Simulation summary

| Crystal | Case | Method | Remark | Defect-induced initial-state ΔE_B(Si 2p) for one atom at a distance of 1.6 Å from the defect center [eV] | Defect-induced initial-state ΔE_B(Hf 4f) for one atom at a distance of 2.0 Å from the defect center [eV] | Defect-induced initial-state ΔE_B(Hf 4f) for one atom at a distance of 2.3 Å from the defect center [eV] | Defect-induced initial-state ΔE_B(O 1s) for one atom at a distance of 2.4 Å from the defect center [eV] | Initial-state O 1s core-level shift (CLS) in binding energy due to the defect for a single atom at 2.5 Å from its centre (lower in value of 2 inequivalent sites there) [eV] | Initial-state contribution to the defect-induced O 1s binding-energy shift ΔE_B of an individual atom 2.5 Å from the defect center (algebraically higher of 2 distinct shifts at that distance) [eV] |
|---|---|---|---|---|---|---|---|---|---|
| amorphous HfO2 on amorphous SiO2 | interstitial O (charge -2; 1.1 Å into the amorphous HfO2 from the interface; nearest its centre are O at 0.0 Å, Si at 1.6 Å and Hf at 2.0 Å) in a stack | PBEsol on HSE06 geometries | atoms' shifts narrowly missed their lab check; one small model of the interface | -1.38 | -0.89 | -0.81 | -1.09 | -0.79 | -0.64 |